First-principles data

a free-standing (111) film of 5 cation layers cut from non-polar orthorhombic (Pbcn) HfO2, indexed on a 4.9 × 5.7 × 5.2 Å cell, at +3% biaxial strain, bare by one-shot HSE06 on r²SCAN+rVV10 orbitals and geometries (remark: not checked against measurements; the k-mesh can miss a band edge) => mean IE of the two faces 7.61 eV, mean electron affinity of the two faces 2.06 eV, calculated electronic band gap (counting any surface states) 5.56 eV
slab model of the tetragonal ZrO₂ (101) surface (P42/nmc, free-standing, 6 cation layers), indexed on a 3.6 × 3.6 × 5.2 Å cell, bare, doped with 2 Al for Zr and 1 O vacancy per 45 Å² cell, dopants in the second cation layer by r²SCAN+rVV10 (remark: not checked against measurements; the k-mesh can miss a band edge) => ionization energy of the surface near the dopants 6.38 eV, ionization energy (IE) on the side opposite the dopants 7.14 eV, electron affinity (E_vac − EC), near-dopant face 2.78 eV, EA (far face) 3.55 eV, calculated electronic band gap (counting any surface states) 3.59 eV